Calculated properties

AlBeGaO6Ti (Cm) by PBEsol -> magnetic moment 0.00 μ_B/atom